Computed values

HSE06 gives KCuGaBO4 (space group I-4) (remark: without LO-TO splitting) a highest phonon wavenumber at q = 0 (without LO–TO splitting) of 877 cm^-1.

HSE06 predicts that Y2Ir2In (space group Immm) (+3% biaxial strain in the (100) plane, other dimensions held) (remark: without LO-TO splitting) has a highest phonon wavenumber at q = 0 (without LO–TO splitting) of 174 cm^-1.

HSEsol gives BaY2O4 (space group Cmcm) (on the lattice of BaLa2O4) a theoretical min. direct gap of 4.503 eV.

LMBJ gives KLi2P (space group R-3m) an electron band mass of 0.38 m_e.

r2SCAN predicts that In3GaAlAs5 (space group Cm, No. 8) has an electron band mass of 0.04 m_e.

BLYP gives Mg2Cd3ZnO6 (space group C2) an average volume per atom of 18 A^3/atom.

evGW@r²SCAN gives MgTiF6 (space group Fm-3m, No. 225) a theoretical min. direct gap of 11.80 eV.

HSE06 gives Sr2NH (space group P-3m1, No. 164) a min. optical phonon freq. at Γ (imag. as negative) of 110.7 cm^-1.

HISS gives Sn3Ge2Pb (space group I-4m2) a DOS near EF (about ±0.2 eV) of 0.018 states/eV per atom.

r2SCAN predicts that Ba3Sn2O7 (space group Cmmm) (remark: without LO-TO splitting) has a highest phonon wavenumber at q = 0 (without LO–TO splitting) of 683 cm^-1.

SCAN gives BeZnTe2 (space group I-42d, No. 122) a theoretical E_gap of 2.3 eV.

HSE06 predicts that BaCaNb2O6 (space group Fm-3m) (at 7.5 GPa) has an average volume per atom of 13 A^3/atom.

r2SCAN gives KRb3AuICl2 (space group Pm, No. 6) a highest Γ-point phonon frequency of the simulation cell of 130.9 cm^-1 and a mixing enthalpy with respect to P2/m Rb4AuICl2 and P2/m K4AuICl2 of 1.428 meV atom⁻¹.

r2SCAN gives SrSnF6 (space group Fm-3m) an average volume per atom of 21 A^3/atom.

PBEsol+D3(BJ)+SOC predicts that NiAs-type BaO (space group P6_3/mmc, No. 194) (ε_[1-100] = +1.2%, uniaxial) has a min. optical phonon freq. at Γ (imag. as negative) of 85.98 cm^-1.

r2SCAN gives MgCu2SiSe4 (space group Pmn2_1, No. 31) (+4.5% shear, axes [010] and [100]) a static dielectric constant ε0 of 9.

PBEsol predicts that Cd2SSe (space group I41/amd) has a DOS near EF (about ±0.2 eV) of 0.237 states/eV per atom.

MACE-MPA-0 (machine-learned potential) predicts that Hf3Rh3Ni2B (space group P-62m) has an elastic modulus C44 of 68.35 GPa, a Poisson's ratio (Voigt–Reuss–Hill average) of 0.336, a longitudinal sound speed in the polycrystalline material of 4.776 km s⁻¹, a polycrystalline transverse sound velocity of 2.372 km s⁻¹ and a ΘD (elastic) of 324.8 K.

MACE-MPA-0 (machine-learned potential) predicts that MnFe2Pt (space group R-3m, No. 166) (remark: not the ground state; without LO-TO splitting) has a highest phonon wavenumber at q = 0 (without LO–TO splitting) of 199 cm^-1.

r2SCAN gives K2Mg2SbBi (space group P4mm, No. 99) an average volume per atom of 33 A^3/atom.

PBEsol gives ZnCd2HgS3Se (space group Pm, No. 6) a formation enthalpy of -0.5 eV atom⁻¹.

OFR2 predicts that ScMgAl (space group Imma) has a formation enthalpy of -0.2 eV atom⁻¹.

HSE06+D3 predicts that Mo2WSe6 (space group Cm, No. 8) (remark: without LO-TO splitting) has a highest phonon wavenumber at q = 0 (without LO–TO splitting) of 362 cm^-1.

mBEEF predicts that NiMnCr4Se8 (space group F-43m, No. 216) has a DOS near EF (about ±0.4 eV) of 0.368 states/eV per atom, a spin polarisation in the vicinity of the Fermi level of -31.95 % and a largest atomic spin magnetic moment of 4.326 μ_B.

PET-OMat-S (machine-learned potential) predicts that CsMg4P3 (space group P4/mmm, No. 123) has an average volume per atom of 26 A^3/atom.

HSE06 predicts that SrCaAu2Ga2 (space group P-3m1, No. 164) (ε_[1-100] = +0.75%, uniaxial) has an average volume per atom of 23 A^3/atom.

PBEsol predicts that RbAuS2 (space group P4/mbm, No. 127) has a static dielectric constant ε0 of 9.

PET-OMat-S (machine-learned potential) gives Y3Pd2Cu (space group P4/mmm) a min. optical phonon freq. at Γ (imag. as negative) of 57.52 cm^-1.

PBEsol gives BaHfBi2 (space group R-3m) (-1% biaxial strain in the (0001) plane) an average volume per atom of 32 A^3/atom.

AM05 predicts that In5AsSb4 (space group I-4) has a formation enthalpy of -0.1 eV atom⁻¹.

MS-B86bl gives BaIn2 (space group P6/mmm, No. 191) a DOS near EF (about ±0.2 eV) of 0.650 states/eV per atom and a mean magnitude of the group velocity on the Fermi surface of 3.959 10⁵ m/s.

SevenNet-l3i5 (machine-learned potential) gives Pb2ZrNbO6 (space group R3m, No. 160) a formation enthalpy of -2.2 eV atom⁻¹.